## triclinic GaB4As3PSb (P1)
DFT-PBEsol results
remark: doubtful
electron effective mass m*: 0.30 m_0

## MgYAu4Zn2 (R-3m), Lu substituting for Y, 1 in 4
SCAN+rVV10 results
DOS within ~0.4 eV of EF: 0.339 states/eV per atom

## Li2PdBr6 (P-31m), sheet, 3 layers
rVV10 results
calculated bandgap energy: 1.01 eV

## orthorhombic La3Pd (Pnma), (100) surface, d_slab = 7.2 Å
DFT-HSE06 results
DOS within ~0.2 eV of EF: 0.983 states/eV per atom

## tetragonal Ta8Ir (I4/mmm), neutral Ta vacancy defect (14-fold site), periodic cell with 27 atoms
DFT-HSE06 results
DOS within ~0.4 eV of EF: 0.793 states/eV per atom

## rhombohedral MgBiO3 (R3), Pb substituting for Bi (site 1 of 2), with 25% lead
DFT-PBEsol results
net spin magnetisation per cell: 0.989 μB
maximum local spin moment: 0.170 μB

## orthorhombic YbAuIn2 (Cmcm), (001) surface, d_slab = 15.0 Å
DFT-HSE06 results
vacuum work function: 4.06 eV

## trigonal NaSrGaF6 (P312), neutral F vacancy defect, 27-atom cell, μi = μi(pure element)
DFT-PBEsol results
ΔEf: 5.72 eV

## tetragonal CoNi6Cu (P4/mmm)
DFT-r2SCAN results
cell parameter a: 3.492 Å
c-axis lattice parameter: 6.978 Å

## trigonal Tl2CrF6 (P-3m1)
DFT-PBEsol results
transverse sound velocity vt of the polycrystalline aggregate: 1.107 km/s
θD from elastic constants: 149.0 K

## monoclinic Ag2Cu3Al (P2/m)
DFT-PBEsol results
remark: without LO-TO splitting
maximum zone-center phonon frequency (no LO-TO splitting): 311 cm^-1

## V3Cr3Ge2 (R32), (10-10) surface, 7.5 Å film
DFT-HSE06 results
calculated bandgap energy: 0.00 eV

## tetragonal Zr2Si (I4/mcm)
r2SCAN-L results
DOS within ~0.4 eV of EF: 0.585 states/eV per atom

## YZnSn2, (100)-oriented slab, around 9 Å in thickness
HISS results
vacuum work function: 3.96 eV

## tetragonal TiNbMoAl (P4mm), Si substituting for Al, 1 out of 8
DFT-HSE06 results
DOS within ~0.4 eV of EF: 0.356 states/eV per atom

## LaB2 (P6/mmm)
r2SCAN-L results
DOS within ~0.4 eV of EF: 0.576 states/eV per atom